Simulation summary

| Crystal | System | Functional | Remark | Minimum interatomic separation R_min in a collision at 1000 eV [angstrom] | Minimum interatomic separation R_min in a collision at 3000 eV [angstrom] |
|---|---|---|---|---|---|
| isolated neutral Ne–Ca diatomic system | lowest electronic state found, head-on collision, by centre-of-mass energy | scalar-relativistic LDA | not checked against measurements | 0.389 | 0.2372 |